First-principles data

According to r²SCAN+rVV10, an O atom (in HO2; bonded to O, and to Si of the surface) of reacted O3 (split into OH (with H from the slab, on Si) and HO2 (with H from the slab, on Si)) on α-cristobalite SiO2(101), 4.9 Si-H nm⁻² (areal coverage of 0.61 per square nanometer) (remark: other products may be lower) has a r(O-O) of 1.47 angstrom, an adsorbate–substrate bond distance d(O–Si) of 1.65 angstrom and a Δz above the uppermost heavy atom of the adsorbate-free surface of 1.5 angstrom.